Calculated properties

DFT (r2SCAN) gives the Mg-Y-Ni compound MgY2Ni9 (#160) (+1.5% biaxial strain in the (10-10) plane) (remark: doubtful) a total energy per atom referenced to zero strain of 4.510 meV/atom and a ⟨σ∥⟩ (tension positive) of 3.460 GPa.

DFT (r2SCAN) gives orthorhombic CaZrO3 (Pnma) (+0.8% biaxial strain in the (010) plane) a total energy per atom referenced to zero strain of 1.624 meV/atom and a ⟨σ∥⟩ (tension positive) of 2.754 GPa.

DFT (PBEsol) gives the magnesium ruthenium cobalt carbide MgRuCo2C (#123) (+3% biaxial strain in the (001) plane) a total energy per atom referenced to zero strain of 26.11 meV/atom and a ⟨σ∥⟩ (tension positive) of 11.82 GPa.

DFT (PBEsol) predicts that SnCa2Ba4GeTe8 (#12) (+3% shear strain between [001] and [010]) has a total energy per atom referenced to zero strain of 4.162 meV/atom and a tangential stress of 1.248 GPa.

DFT (PBEsol) predicts that CdZn7O8 (P3m1) (-2% biaxial strain in the (11-20) plane) has a total energy per atom referenced to zero strain of 5.265 meV/atom and a ⟨σ∥⟩ (tension positive) of -3.226 GPa.

MACE-MPA-0 (machine-learned potential) gives GaIn3As3P (#123) (-2.4% biaxial strain in the (001) plane) a total energy per atom referenced to zero strain of 12.79 meV/atom and a ⟨σ∥⟩ (tension positive) of -4.155 GPa.

PET-MAD-S 1.6 (machine-learned potential) gives Ag5F4I (#87) (+0.75% biaxial strain in the (001) plane) a total energy per atom referenced to zero strain of 0.767 meV/atom and a ⟨σ∥⟩ (tension positive) of 0.921 GPa.

DFT (PBEsol) gives ordered Hf0.5Zr0.5Ag4 (#12) (+2.4% uniaxial strain along [100]) (remark: doubtful) a total energy per atom referenced to zero strain of 3.345 meV/atom.

SOGGA predicts that kesterite-type SnZnCu2Se4 (+1.5% shear strain between [100] and [001]) has a total energy per atom referenced to zero strain of 0.540 meV/atom and a tangential stress of 0.518 GPa.

DFT (r2SCAN) gives the indium fluoride In2F3 (#12) (+0.75% biaxial strain in the (001) plane) a total energy per atom referenced to zero strain of 0.172 meV/atom and a ⟨σ∥⟩ (tension positive) of 0.501 GPa.

MACE-MPA-0 (machine-learned potential) gives the hafnium vanadium oxide HfVO4 (#109) (+1.5% uniaxial strain along [100], other dimensions held) a total energy per atom referenced to zero strain of 3.023 meV/atom and a uniaxial stress (tension positive) of 5.442 GPa.

MACE-MPA-0+D3(BJ) (machine-learned potential) gives wurtzite CdTe (P63mc) (+0.8% biaxial strain in the (10-10) plane) a total energy per atom referenced to zero strain of 0.705 meV/atom and a ⟨σ∥⟩ (tension positive) of 0.402 GPa.

SevenNet-0+D3(BJ) (machine-learned potential) predicts that the potassium sulfide K2S3 (#36) (+1.6% uniaxial strain along [100]) has a total energy per atom referenced to zero strain of 0.275 meV/atom and a uniaxial stress (tension positive) of 0.174 GPa.

PET-MAD-S 1.6 (machine-learned potential) predicts that SnZnCu2S3Se (#9) (+2% biaxial strain in the (001) plane) has a total energy per atom referenced to zero strain of 5.211 meV/atom and a ⟨σ∥⟩ (tension positive) of 2.045 GPa.

GFN1-xTB (tight binding) gives ordered Sn0.6Ge0.1Si0.3 (#160) (+3% biaxial strain in the (0001) plane) a total energy per atom referenced to zero strain of 15.39 meV/atom and a ⟨σ∥⟩ (tension positive) of 2.794 GPa.

MACE-MPA-0+D3(BJ) (machine-learned potential) gives UO2Br (Cmcm) (+0.8% uniaxial strain along [100]) a total energy per atom referenced to zero strain of 1.339 meV/atom and a uniaxial stress (tension positive) of 2.593 GPa.

DFT (r2SCAN) predicts that the Au-Cu compound AuCu (#221) (-1.2% biaxial strain in the (001) plane) (remark: doubtful: the k-mesh, or the interpolation on it, may be too coarse) has a total energy per atom referenced to zero strain of -2.208 meV/atom.

DFT (r2SCAN) predicts that the Ni-Ag compound NiAg8 (#139) (+2.25% shear strain between [001] and [100]) has a total energy per atom referenced to zero strain of 1.456 meV/atom and a tangential stress of 1.218 GPa.

PET-MAD-S 1.6+D3(BJ) (machine-learned potential) predicts that chalcopyrite CuBSe2 (I-42d) (-4.5% biaxial strain in the (001) plane) has a total energy per atom referenced to zero strain of 32.18 meV/atom and a ⟨σ∥⟩ (tension positive) of -7.271 GPa.

PET-OMat-S (machine-learned potential) predicts that the Ru-Rh-Ni compound RuRh4Ni5 (#156) (+0.75% biaxial strain in the (0001) plane) has a total energy per atom referenced to zero strain of 1.773 meV/atom and a ⟨σ∥⟩ (tension positive) of 2.934 GPa.

MACE-MPA-0 (machine-learned potential) gives the Zr-Ti-Mo-Zn compound ZrTi2MoZn2 (#65) (+3% uniaxial strain along [001], other dimensions held) a total energy per atom referenced to zero strain of 9.472 meV/atom and a uniaxial stress (tension positive) of 6.009 GPa.

DFT (r2SCAN) gives Ti4Mo3 (C2/m) (+1.5% biaxial strain in the (100) plane) a total energy per atom referenced to zero strain of 4.153 meV/atom and a ⟨σ∥⟩ (tension positive) of 2.904 GPa.

TPSS gives the indium antimonide InSb (+1.6% biaxial strain in the (110) plane, other dimensions held) a total energy per atom referenced to zero strain of 3.915 meV/atom and a ⟨σ∥⟩ (tension positive) of 1.365 GPa.

DFT (r2SCAN) predicts that Hg3CdSTe3 (#38) (+2% biaxial strain in the (001) plane) has a total energy per atom referenced to zero strain of 2.703 meV/atom and a ⟨σ∥⟩ (tension positive) of 0.671 GPa.

DFT (PBEsol) gives Hg3Cd2S2Se3 (#8) (-3.6% biaxial strain in the (100) plane) a total energy per atom referenced to zero strain of 16.19 meV/atom and a ⟨σ∥⟩ (tension positive) of -2.536 GPa.

DFT (PBEsol) gives the magnesium nickel platinum sulfide Mg4NiPtS8 (#12) (+1.6% uniaxial strain along [100]) a total energy per atom referenced to zero strain of 1.058 meV/atom and a uniaxial stress (tension positive) of 1.154 GPa.

GFN1-xTB (tight binding) predicts that the titanium tantalum carbide Ti3TaC3 (#63) (+1.6% biaxial strain in the (010) plane) has a total energy per atom referenced to zero strain of 7.668 meV/atom and a ⟨σ∥⟩ (tension positive) of 7.018 GPa.

rigid-ion Morse (force field) predicts that LiNbO3-type ZnGeO3 (R3c) (-0.8% biaxial strain in the (11-20) plane) has a total energy per atom referenced to zero strain of 1.748 meV/atom and a ⟨σ∥⟩ (tension positive) of -3.720 GPa.

MACE-MPA-0 (machine-learned potential) gives the strontium lead telluride SrPb5Te6 (#12) (-1.5% biaxial strain in the (001) plane) a total energy per atom referenced to zero strain of 2.633 meV/atom and a ⟨σ∥⟩ (tension positive) of -0.788 GPa.

HISS predicts that Cu3CS4 (#121) (-0.5% uniaxial strain along [001]) has a total energy per atom referenced to zero strain of 0.068 meV/atom and a uniaxial stress (tension positive) of -0.379 GPa.

PET-OMat-S (machine-learned potential) gives BaB2O4 (#161) (+2% uniaxial strain along [0001]) a total energy per atom referenced to zero strain of 0.691 meV/atom and a uniaxial stress (tension positive) of 0.734 GPa.

PET-OMat-S (machine-learned potential) predicts that the Ta-Mo-Os compound Ta2MoOs (#225) (+4.5% biaxial strain in the (111) plane, other dimensions held) has a total energy per atom referenced to zero strain of 108.1 meV/atom and a ⟨σ∥⟩ (tension positive) of 21.36 GPa.